amorphous SiO2 with 4.1 OH groups/nm², C atom (in a molecule with no bond to the surface; bonded to 3 H and N; one of 6 alike) of intact adsorbed SiH(NMe2)3, surface concentration Γ = 0.69 nm⁻² by PBEsol ΔSCF on r²SCAN+rVV10 geometries (remark: not checked against measurements; one small patch, and a learned potential made the glass; the surface is metastable, as it has a lower form) → core-level C 1s binding-energy shift (relative to C bonded to 3 H and N in gaseous SiH(NMe2)3) -0.13 eV